Computed values

SrLa$_{2}$B$_{15}$H$_{2}$ (space group I4/mmm), wavelength: 633, thickness: 10 by GGA-PBEsol → redness (a*) -8, b* -4, C* value in CIELAB colour space 9, solar absorptance of a flat surface 54 %, light transmittance τ$_{v}$ of a layer of thickness 10 nm under daylight illumination 60 %, hyperbolic window width ΔE 0.26 eV
Zr3Al3C5 (space group P63/mmc), wavelength: 690, thickness: 10 by r²SCAN+rVV10 → redness (a*) 6, b* -7, C* value in CIELAB colour space 9, solar absorptance of a flat surface 59 %, light transmittance τ$_{v}$ of a layer of thickness 10 nm under daylight illumination 55 %, hyperbolic window width ΔE 0.73 eV
In$_{3}$O$_{2}$ (space group P$\bar{3}$m1), wavelength: 633, thickness: 10 by GGA-PBEsol → redness (a*) 4, b* 2, C* value in CIELAB colour space 5, solar absorptance of a flat surface 28 %, light transmittance τ$_{v}$ of a layer of thickness 10 nm under daylight illumination 67 %, hyperbolic window width ΔE 1.25 eV
SrAg$_{6}$Al$_{4}$Ge$_{2}$O$_{12}$ (space group C2/m) by r²SCAN → redness (a*) 43
Sc$_{20}$Zr$_{7}$N$_{26}$ (space group R3m), wavelength: 555, thickness: 200 by r²SCAN → redness (a*) 21, b* -14, C* value in CIELAB colour space 25, solar absorptance of a flat surface 50 %, light transmittance τ$_{v}$ of a layer of thickness 200 nm under daylight illumination 9 %, hyperbolic window width ΔE 0.00 eV
AcTiO$_{3}$ (space group Pnma), wavelength: 633, thickness: 10 by r²SCAN → redness (a*) 6, b* -8, C* value in CIELAB colour space 10, solar absorptance of a flat surface 69 %, light transmittance τ$_{v}$ of a layer of thickness 10 nm under daylight illumination 90 %
Cu5NiGa2S8 (space group I-4m2), wavelength: 555, thickness: 200 by r²SCAN → redness (a*) 18, b* 1, C* value in CIELAB colour space 18, solar absorptance of a flat surface 58 %, light transmittance τ$_{v}$ of a layer of thickness 200 nm under daylight illumination 8 %
CuZnSe$_{2}$ (space group R3m), wavelength: 633, thickness: 10 by GGA-PBEsol → redness (a*) 9, b* -18, C* value in CIELAB colour space 20, solar absorptance of a flat surface 59 %, light transmittance τ$_{v}$ of a layer of thickness 10 nm under daylight illumination 89 %, hyperbolic window width ΔE 0.00 eV
LiZrSe2 (space group I41/amd), wavelength: 555, thickness: 200 by GGA-PBEsol → redness (a*) 0.00, b* -6, C* value in CIELAB colour space 6, solar absorptance of a flat surface 59 %, light transmittance τ$_{v}$ of a layer of thickness 200 nm under daylight illumination 1 %, hyperbolic window width ΔE 0.72 eV
Na$_{3}$In$_{5}$F$_{12}$ (space group Im$\bar{3}$), wavelength: 633, thickness: 10 by r²SCAN+rVV10 → redness (a*) 25, b* 21, C* value in CIELAB colour space 33, solar absorptance of a flat surface 67 %, light transmittance τ$_{v}$ of a layer of thickness 10 nm under daylight illumination 88 %, hyperbolic window width ΔE 0.00 eV